Calculated properties

DFT (r2SCAN) predicts that thortveitite-type nickel diarsenate has a magnetization M of 0.00 μB per atom.
r²SCAN+U+rVV10 predicts that FeGaCl3 [P-1, triclinic] has a magnetization M of 0.00 μB per atom.
DFT (r2SCAN) gives Co4P [P-42_1c, tetragonal] a magnetization M of 1.24 μB per atom.
r²SCAN+rVV10 predicts that Tl2CdTe4 [I-4, tetragonal] has a magnetization M of 0.00 μB per atom.
r²SCAN+rVV10 predicts that AuIn2SnP3 [P3m1, trigonal] has a magnetization M of 0.00 μB per atom.
DFT (PBE) gives Cs2NaMn3F12 [R-3] a magnetization M of 0.67 μB per atom.
DFT (r2SCAN) predicts that BaLuCuSe3 [Cmcm, orthorhombic] has a magnetization M of 0.00 μB per atom.
DFT (r2SCAN) predicts that InCrSe2 [Fd-3m, cubic] has a magnetization M of 0.00 μB per atom.
DFT (r2SCAN) gives KLi2P [Fm-3m, cubic] a magnetization M of 0.00 μB per atom.
As measured, Ni (Fm-3m) has a saturation moment per atom of 0.604 μB (extrapolated to 0 K). DFT (r2SCAN) predicts that face-centered cubic nickel has a magnetization M of 0.74 μB per atom.
r²SCAN+U gives LiCr15O16 [Pmmm] a magnetization M of 0.09 μB per atom.
DFT (PBE) predicts that RbGd2F7 [Cmcm, orthorhombic] has a magnetization M of 0.00 μB per atom.
DFT (r2SCAN) gives AgFe3Cr2S8 [Imm2, orthorhombic] a magnetization M of 0.73 μB per atom.
r²SCAN+rVV10 gives CsCr2F6 [P212121] (remark: the magnetic order is undecided) a magnetization M of 0.00 μB per atom.
r²SCAN+rVV10 predicts that KI7O18 [P3, trigonal] has a magnetization M of 0.00 μB per atom.
HSEsol gives K2BaGeSe4 [I-42m] a magnetization M of 0.00 μB per atom.